CdZn₄S₄Te (C2) | DFT-PBEsol | atomic volume: 21.8 Å³ per atom